Q: What does GGA-PBEsol give for Rh2SrGe2 in I4/mmm (r2SCAN-relaxed structure)?
A: The average carrier speed at the Fermi level is 6.62 ×10⁵ m/s.

Task: estimate the r2SCAN+rVV10 result for the band of the twist of NH2 bonded to two Si (mixed with the Mo-N stretch of N bonded to Mo and Si; one mode per cell) at the reacting site before the step N-MoF5* + NH3 → N-MoF4(NH2)* + HF (earlier: MoF6 binds at N-H and loses F as HF; one surface proton had also moved) on β-Si3N4(0001) with NH2 and NH coverages of 6.0 and 6.0 nm⁻² (slab model with a cell area of 1.5 nm²) (remark: such values missed their lab check in r2SCAN+rVV10).
Answer: ν̃_harm 1151 cm^-1

Q: What does ωB97M-V//ωB97X-D3(BJ) give for the gas-phase dissociation GaHMe⁺ → GaMe + H⁺ (remark: not checked against measurements)?
A: The 0 K dissociation energy is 8.62 eV.

Task: estimate the PBEsol on r2SCAN geometries result for an extra Mo atom in amorphous HfSiO4 (mean over cells' lowest sites) (remark: not checked against measurements; a learned potential made the glass).
Answer: (4+/3+) defect level above the top of the valence band 1.01 eV, (3+/2+) defect level above the top of the valence band 2.18 eV and (2+/+) defect level above the top of the valence band 2.62 eV

Task: estimate the PBE0-D3(BJ)//ωB97X-D3(BJ) result for the insertion Si(CH3)4(g) + SiH2(g) → CH3SiH2Si(CH3)2CH3(g) (remark: the same calculation in ωB97M-V missed its lab check on activation energies).
Answer: activation enthalpy at 298 K relative to the separated reactants on the singlet surface 16.6 kJ mol⁻¹

Task: estimate the DD-RSH-CAM result for an interstitial Zn atom (Zn_i) in hexagonal BN (remark: a lower state may be missing; this method missed its lab check).
Answer: (2+/+) defect level above the top of the valence band 3.30 eV, (2+/+) defect level below the bottom of the conduction band 3.43 eV, (+/0) defect level above the top of the valence band 3.88 eV, donor ionization energy (+/0) 2.85 eV, acceptor ionization energy (0/-) 6.05 eV and (0/-) defect level below the bottom of the conduction band 0.68 eV

Task: estimate the HSE result for Co on the Hf site (Co_Hf) in monoclinic HfO2 in P21/c (charge +1, spin 1, about C1 symmetry, nucleus: Co with 6 O at 1.83 to 2.06 Å, part of the defect and with the most spin) (remark: transition-metal guests' couplings missed their lab check; a lower, rearranged state exists; the ground state is unsure; the orbital term is left out, and may be large).
Answer: isotropic hyperfine coupling constant of ⁵⁹Co -66.5 MHz and b(⁵⁹Co) (defined by A∥ = a + 2b) 59.4 MHz

Task: estimate the r2SCAN+rVV10 result for an Al atom (in CH3Al; bonded to C, and to 4 Mo of the surface) of the adsorbed product of the step AlMe2* → AlMe* + Me* (earlier: AlMe3 monomer dissociates at its bond to Me) on adsorbate-free Mo(110) (adsorbed at an areal density of 0.89/nm²) (remark: the product may have lower forms).
Answer: aluminum–carbon bond length 1.96 angstrom, shortest Al(adsorbate)–Mo(surface) bond length 2.57 angstrom, Al-Mo bond length to surface (max) 3.08 angstrom and height above the topmost non-hydrogen atom of the adsorbate-free surface 2.1 angstrom

Q: What does DD-PBE0 on HSE06 geometries give for a Ga vacancy adjacent to Si on the Ga site (V_Ga–Si_Ga) in wurtzite GaN (charge +1, spin 3/2, about C1 symmetry, nucleus: Ga with 4 N at 1.93 to 1.94 Å, 1.94 Å from the atom with the most spin) (remark: a state with opposed spins is lower; the ground state is unsure; the isotropic part lacks core polarization)?
A: The A_iso(⁶⁹Ga) is -31.5 MHz and the axial hyperfine coupling constant b of ⁶⁹Ga (with A∥ = a + 2b) is 1.04 MHz.

Task: estimate the HSE result for an O vacancy near the interface of nitrided SiO2 on Si(001) (0.2 Å into the amorphous SiO2 from interface 1, total charge 0, reaction: Si-Si + H2 → Si-H + H-Si) (remark: one path at one site in one model; an end point may not be fully relaxed; the path dips below its start; not checked against measurements).
Answer: IS energy referenced to the separated reactants, neutral site and gas-phase H2 0.66 eV

Task: estimate the r²SCAN result for a Ga atom (neighbours O at 1.80, 1.83, 1.87 and 1.91 Å; nearest metal Ga at 3.07 Å) in amorphous In-Ga oxide (In:Ga = 1:1) (defect-free, quenched sample 1) (remark: not checked against measurements; a learned potential made the glass).
Answer: initial-state Ga 1s core-level binding energy shift relative to the Ga average in the defect-free film 0.32 eV

Q: What does RPBE ΔSCF on r2SCAN+rVV10 geometries give for a Cl atom (in Cl4Mo; bonded to Mo, and to Ru of the surface; one of 3 alike) of reacted MoCl5 (split into Cl4Mo (on Ru) and Cl (on Ru)) on Ru(0001), with a quarter layer of O in hcp hollows (2×2) (coverage 0.99 per nm²) (remark: its lab check passed, but had no case like this; other products may be lower)?
A: The Fermi-referenced Cl 2p3/2 XPS binding energy calibrated to a single measured peak is 198.57 eV.

Q: What does rev-vdW-DF2 give for solid C8H18Br4Si2 (SMILES CC(C)(C)[Si](Br)(Br)[Si](Br)(Br)C(C)(C)C) (molecular crystal in the P-1 structure, primitive cell of 1 formula unit)?
A: The D_calc is 2.057 g/cm3 and the lowest optical phonon frequency at Γ is 26 cm^-1.

Q: What does PW6B95-D3(BJ)//ωB97X-D3(BJ) give for the homogeneous gas-phase protolytic reaction between SiBr4 and HCOOH producing SiBr3OCHO and HBr (remark: the same calculation in ωB97M-V missed its lab check on activation energies; part of the path wasn't followed, so the barrier may be higher)?
A: The activation enthalpy at 298 K relative to the separated reactants on the singlet surface is 73.4 kJ mol⁻¹.

Q: What does LDA give for the tetragonal (P42/nmc) phase of Hf0.5Zr0.5O2 doped with Ga on 12.5% of cation sites, with 3.12% of the O sites vacant for charge compensation (on a (111) polar-phase template at -2% epitaxial strain, in its own energetically favored orientation, one Hf14Zr14Ga4O62 quasirandom configuration) (remark: not checked against measurements; the tetragonal cell is distorted, and is tetragonal only on average)?
A: The shortest pseudocubic lattice parameter is 4.991 angstrom, the median of the three pseudocubic lattice parameters is 5.018 angstrom and the long-axis lattice parameter of the pseudocubic cell is 5.084 angstrom.

Q: What does ωB97X-D3(BJ) give for gaseous Rh(SiH3)(CO)3⁺ (doublet, cation of: tricarbonyl(silyl)rhodium)?
A: The widest C–Rh–Si angle is 97 °.